DFT results

HSE06-D3(BJ)//r2SCAN+rVV10 predicts that the etch step (*CH2)SiF3 + HF(g) + H2O(g) → *CH3 + H2O(g) + SiF4(g) (HF breaking the last Si-C back bond, with H2O as the proton's relay) on α-cristobalite SiO2(101) at a single-silanol coverage of 4.9 groups/nm² (1.63 nm² slab model) has an E_LUMO − E_vac of the slab (after the step, any gaseous product desorbed) of -1.27 eV.

DFT (r2SCAN) gives Re_Ru in a-Ru80P20 (averaged over the different sites) (remark: not checked against measurements; a learned potential made the glass) an E_sub with μ_Re and μ_Ru set to the bulk elements of -0.13 eV.

PBEsol on r2SCAN+rVV10 geometries predicts that a rutile cell of 16 TiO2 formula units in which carbon replaces 1 of the titanium atoms (stress-free, space group Cm, the ideal rutile cell's axes a ≤ b) (remark: this method missed its lab check) has an ε∞,aa of 6.61, an ε∞ (E ∥ b) of 6.69 and an ε^∞_cc of 7.85.

LC-ωPBE-D3(BJ)/SMD//B3LYP-D4 predicts that the process Si(OH)2(NH2)(NHSiH3) + H2O2 → SiH3(NH2) + Si(OH)2(NH2)(OOH) in the aqueous phase (purely implicit solvation in pure water, undissociated molecules at 1 M) (remark: checked against only a few measurements) has a Gibbs free energy of reaction at 25 °C of -11.6 kJ mol⁻¹.

HSE06 on r2SCAN+rVV10 geometries predicts that 6.25 cat% Y-doped polar orthorhombic HfO2 (Pca21) with charge-compensating vacancies on 1.56% of the oxygen sites and dopants sequentially filling neighboring cation layers perpendicular to the c axis (crossing pathway (O through the cation planes, via Pbcm), uniform ferroelectric switching in a Hf30Y2O63 supercell at zero stress) has a theoretical electronic band gap (at the transition state) of 4.65 eV.

DFT (r2SCAN) gives an In atom (with a share of the trapped electrons; neighbours O at 2.13, 2.16, 2.19, 2.35 and 2.37 Å; nearest metal In at 3.14 Å; 1.92 Å from the defect) at an O vacancy (charge 0; the missing O was bonded to 4 In; nearest metals In at 1.7 Å, In at 1.9 Å, In at 2.3 Å, In at 2.4 Å and Ga at 3.5 Å) in amorphous oxide of In and Ga in the atomic ratio 2:1 (remark: a learned potential made the glass; it may ionize in a larger cell) an increase in s-electron count within the atomic sphere relative to the same atom without the defect of 0.07.

r2SCAN ΔSCF on r2SCAN+rVV10 geometries gives a Xe atom (bonded to 2 F) of intact adsorbed XeF2 on bare anatase-phase TiO2 (101) substrate (θ = 0.86 nm⁻²) (remark: not checked against measurements; at best metastable, as a reacted form is lower; less sure, as electrons probably drifted into a level that the hole pulls down) a Xe 3d5/2 core-level shift with respect to Xe bound to 2 F atoms in gaseous XeF2 of -1.25 eV and a final-state effect on the Xe 3d5/2 core-electron binding energy shift from Xe bonded to 2 F in gaseous XeF2 of -1.95 eV.

harmonic transition-state theory on RPBE//rev-vdW-DF2 predicts that the surface step CH3CH2OH* + Br* → CH3CH2O* + HBr* on an Mo(110) slab carrying 5.3 preadsorbed Br atoms per nm² (lateral cell area: 1.12 nm²) (remark: the layer rearranges into a higher form than its reference, and a lower one may exist) has a log10(kf/s⁻¹) at 200 °C, per site at unit coverages of -2.2, a log10(kf/s⁻¹) at 300 °C, per site at unit coverages of 0.2, a log10(kf/s⁻¹) at 400 °C, per site at unit coverages of 2.0 and a log10 of the backward rate constant in site⁻¹ s⁻¹ at 300 °C and unit coverages of 9.8.

optB88-vdW//rev-vdW-DF2 predicts that AlCl3 adsorbed on Al-terminated RuAl(100) precovered with 2.5 Me-amd per nm² (1.61 nm² cell, Me-amd: N,N'-dimethylacetamidinate) (remark: the same calculation in rev-vdW-DF2 missed its lab check on clean surfaces; the layer rearranges into a higher form than its reference, and a lower one may exist) has an adsorption energy (negative values indicate binding) of -2.52 eV.

DFT (r2SCAN) predicts that S on C's site next to interstitial C in C [Fd-3m] (charge +2, C1 symmetry, local vibrational mode: the 2nd highest of 3 found about its light atoms, mostly of atoms other than the defect's C) has a ν_harm of 1546 cm⁻¹.

DD-PBE0 on HSE06 geometries gives oxygen substituting for nitrogen complexed with hafnium substituting for silicon (O_N–Hf_Si) in β-silicon nitride (charge 0, spin 1/2, on the N site with 3 Si at a mean 1.73 Å, about Cs symmetry, nucleus: Hf with 4 N at 1.99 to 2.61 Å and 1 O at 2.08 Å, part of the defect and with the most spin) (remark: hardly checked against measurements for such a metal; this charge is never the stable one; the orbital term is left out, and may be large; the isotropic part lacks core polarization) a ¹⁷⁷Hf Fermi contact hyperfine interaction of -1.85 MHz and a ¹⁷⁷Hf anisotropic hyperfine parameter b (A∥ = a + 2b) of 13.0 MHz.

PBEsol ΔSCF on r2SCAN+rVV10 geometries gives a Si atom (in C4H11O3Si; bonded to 3 O, and to 2 O of the surface) of the adsorbed product of the step O-Si(OEt)3* + H2O → O-Si(OH)(OEt)2* + EtOH (earlier: Si(OEt)4 binds at O-H and loses OEt as EtOH) on OH-terminated m-HfO2(-111) (terminal OH: 2.3 nm⁻², bridging OH: 2.3 nm⁻²) (θ = 0.76 nm⁻²) (remark: its lab check passed, but had no case like this; the product may have lower forms) a Si 2p3/2 core ionization energy (relative to the vacuum level of the surface with no adsorbate, calibrated using one experimental peak) of 107.04 eV.

harmonic transition-state theory on optB88-vdW//rev-vdW-DF2 predicts that HCHO* dissociation to HCO* and H* on the Rh(111) surface with 1.9 preadsorbed EtCp ligands per nm² (lateral cell area: 1.57 nm²) (remark: the same calculation in rev-vdW-DF2 missed its lab check on clean surfaces' barriers; any barrier to entering the layer is left out) has a log₁₀ of the reaction probability per gas-surface collision at 300 °C, without blocking by the layer of 0.0.

PBEsol on r2SCAN+rVV10 geometries predicts that (001)-oriented polar orthorhombic ZrO2 (space group Pca2_1) between short-circuited (110)-oriented tungsten electrodes (10 cation monolayers, bcc tungsten epitaxially strained to the film, atomically sharp interfaces, single domain, P measured from cubic fluorite) (remark: the same calculation in HSE06 missed its lab check) has an electron injection barrier at the electrode from which the polarization points away of 1.35 eV, an EC − EF at the interface that the polarisation points towards of 1.62 eV, a hole Schottky barrier height with polarization pointing away from the interface of 2.48 eV and a Φp (P pointing toward the interface) of 2.22 eV.

PBEsol on r2SCAN geometries predicts that an extra Y atom in organosilicate glass (SiCOH) with one methyl group to three Si (charge +1, mean over cells) (remark: not checked against measurements; the glass is a bond-switching model; a lower path may be missing; a saddle is unconfirmed) has a migration barrier over 10 Å from the lowest-energy site of 3.27 eV.

RPBE//rev-vdW-DF2 gives CuCp adsorbed on Al/Cu-terminated θ-CuAl2(101) (remark: the same calculation in rev-vdW-DF2 missed its lab check) a reaction energy of formation from solid copper, gaseous CH4 and gaseous H2 of 6.44 eV.

r2SCAN+rVV10 predicts that a freestanding (001)-oriented monoclinic ZrO2 (P21/c) thin film with a thickness of 6 cation layers (1 Sr_Zr and 1 V_O in a bare 2×1 cell of 54 Å², dopants in the first subsurface cation layer) (remark: not checked against measurements) has a dopant-induced mean bond-vector change of cation layer 1 (layers counted from the face near the dopants) of 0.47 Å, a dopant-induced mean bond-vector change of cation layer 2 (layers counted from the face near the dopants) of 0.40 Å, a dopant-induced mean bond-vector change of cation layer 3 (layers counted from the face near the dopants) of 0.07 Å, a dopant-induced mean bond-vector change of cation layer 4 (layers counted from the face near the dopants) of 0.02 Å, a dopant-induced mean bond-vector change of cation layer 5 (layers counted from the face near the dopants) of 0.01 Å and a dopant-induced mean bond-vector change of cation layer 6 (layers counted from the face near the dopants) of 0.01 Å.

ωB97M-V/C-PCM//B3LYP-D4 predicts that the aqueous cleavage of the Si-N bond of SiF3-NHSi(OH)3 (a cluster model of silicon nitride) by H3PO4 (3 further explicit waters, etchant at 1 mol/L, associative path) (remark: this method missed its lab check) has a G(TS4) − G(separated reactants) for H transfer at 25 °C of -17.5 kJ mol⁻¹, a ΔG of adduct intermediate IM4 with respect to the separate reactants at 25 °C of -25.3 kJ mol⁻¹, a free energy of TS5 (Si-N bond breaking) at 25 °C with respect to the separated reactants of 0.1 kJ mol⁻¹ and a Gibbs free energy of the product complex relative to the separated reactants at 25 °C of -41.9 kJ mol⁻¹.

HSE06 on r2SCAN geometries predicts that an O atom (bonded to 3 In; 3.67 Å from the defect) at interstitial H (charge -1; as a hydroxyl; nearest metals In at 2.6 Å, In at 2.7 Å, In at 2.7 Å, In at 2.7 Å and In at 2.7 Å) in a-In–Ga–Zn–O with cation ratio In:Ga:Zn = 4:1:1 (remark: such values missed their lab check; a learned potential made the glass; the structure isn't a minimum in HSE06; it may ionize in a larger cell; metals trap two of the electrons, and in HSE06 such forms are almost never as stable as charge +1) has an oxygen-17 quadrupolar coupling C_Q of 3.74 MHz.

DFT (LDA) predicts that Co at the Σ5(001) twist GB in fcc Ir (substitutional at Ir site, 2.71 solute atoms/nm²) (remark: the functionals differ on the solute's moment) has a Co solute magnetic moment of 0.69 μ_B.

RPBE//rev-vdW-DF2 gives SiH2Cl2 adsorbate on delta-Ni2Si(100) indexed with b < a < c, Ni termination, precovered with CO at 5.7 nm⁻² (lateral cell area: 1.05 nm²) (remark: the same calculation in rev-vdW-DF2 missed its lab check on clean surfaces; the layer rearranges into a higher form than its reference, and a lower one may exist; an adsorbed state may be short-lived; it may split as it lands) an E_ads − E_ads(clean surface), positive if weaker of 0.92 eV.

hybrid DFT (HSE06) gives germanium substituting for gallium complexed with iron substituting for gallium (Ge_Ga–Fe_Ga) in gallium(III) nitride (charge +1, spin 5/2, about Cs symmetry, nucleus: N with 3 Ga at 1.94 to 1.95 Å and 1 Fe at 1.95 Å, 1.95 Å from the atom with the most spin, mean of 2 alike) an isotropic hyperfine parameter A_iso of ¹⁴N of 4.83 MHz, a ¹⁴N anisotropic hyperfine constant b (A∥ = a + 2b) of 1.02 MHz, a quadrupolar coupling constant CQ for nitrogen-14 of -0.77 MHz, a quadrupolar asymmetry parameter ηQ of 0.17, a spin-up minus spin-down electron count in the atom's Voronoi cell of 0.173 electrons and a local s-channel spin population (PAW-sphere projection) of 0.009 electrons.

LAK on r2SCAN geometries predicts that an In atom (bonded to 5 O and 1 H; to 5 O without the defect; 1.99 Å from the defect) at interstitial H (charge -1; as H on metal; nearest metals Ga at 1.9 Å, Ga at 2.0 Å, In at 2.0 Å, Zn at 2.6 Å and In at 3.3 Å) in amorphous In-Ga-Zn oxide (In:Ga:Zn = 2:3:1) (remark: such values missed their lab check, which had only other elements; a learned potential made the glass; usually not the lowest form at this charge) has a nuclear quadrupole interaction constant C_Q(¹¹⁵In) of -118 MHz.

DFT (PBEsol) gives off-center O on Ru's site in Ru [P63/mmc] (remark: not checked against measurements) a relative formation energy of O (most stable site = 0) of 0.32 eV.

HSE06 at r2SCAN's lattice predicts that the hydrogen interstitial complexed with a gallium vacancy (H_i–V_Ga) in CuAu-I ordered InGaAs2 [No. 115] (alternating In and Ga (001) layers (actual alloy largely disordered), q = -2, point group Cs) has a defect bond length d_H-As from a single-k-point calculation in the 64-site supercell of 1.511 Å.

rev-vdW-DF2 predicts that Nb(CH3)3Cl2* → Nb(CH3)2Cl2* + CH3* on Si-terminated NbSi2(10-12) with 13.7 preadsorbed Si atoms/nm² (lateral cell area: 1.53 nm²) (remark: this method missed its lab check on clean surfaces' barriers; the layer has a lower arrangement that the search missed; the barrier may be too high, as the path starts above the reactants' lowest state) has a transition-state level on the energy profile, with the gas-phase reactant as zero of -0.17 eV and an ETS(covered) − ETS(clean), both relative to the gas phase of 1.38 eV.

rev-vdW-DF2 predicts that cleavage of SiCl4* into SiCl3* and Cl* on CsCl-structured RuSi(110) with Ru/Si termination and 14.4 preadsorbed Si per nm² (lateral cell area: 0.97 nm²) (remark: this method missed its lab check on clean surfaces' barriers; DFT didn't follow the whole path; the clean surface's value is doubtful; it binds differently on the clean surface) has an ETS(covered) − ETS(clean), both relative to the gas phase of 0.19 eV.

rev-vdW-DF2 gives the reaction Cu(acac)2* → Cu(acac)* + acac* on Al/Cu-terminated η2-CuAl(001) (axes b < c < a) (acac: acetylacetonate) (remark: it probably has a faster way to split) a Cu-O bond length in the transition state (breaking bond) of 2.88 Å, a magnitude of the TS imaginary frequency with the slab atoms held fixed of 45 cm⁻¹, a net charge on the adsorbate at the saddle point (Bader partitioning) of -1.84 e and a ZPE correction to the forward barrier of 0.01 eV.

rev-vdW-DF2 predicts that a supported Sn_4 cluster on SiC(0001) (4H polytype, one terminal H on every top Si site) (lowest-energy structure found, unreacted with the surface) (remark: the same calculation in r2SCAN+rVV10 missed its lab check; a cluster changed between flat and heaped in this method) has a −E_form per atom of the adsorbed cluster, relative to isolated adatoms (positive = stable) of 1.94 eV, a dissociation energy for loss of one atom as an isolated adatom of 3.25 eV and an energy cost of dividing into two surface-bound clusters with 2 and 2 atoms of 3.79 eV.

rev-vdW-DF2 predicts that a 2-atom Mg cluster on Si(100)-(2×1), with one H on each dimer atom (unreacted with the surface) (remark: the same calculation in r2SCAN+rVV10 missed its lab check) has a total energy difference, heaped or upright configuration minus flat-lying configuration of 0.11 eV.

DFT (r2SCAN) predicts that cobalt substituting for cadmium (Co_Cd) in cadmium telluride (most stable geometry for each charge state) (remark: not checked against measurements) has a principal value of the isotropic elastic dipole tensor, P, for q = 0 (positive = expansive) of -4.8 eV.

PBE0-D3(BJ)/SMD//B3LYP-D4 gives the reaction of H3PO4 with In(OH)2(OInCl2(H2O))(H2O) in water to give P(O)(OH)2(OInCl2(H2O)) and In(OH)3(H2O) (purely implicit solvation in pure water, undissociated molecules at 1 M) (remark: checked against only a few measurements) a Gibbs free energy of reaction at 25 °C of 4.1 kJ mol⁻¹.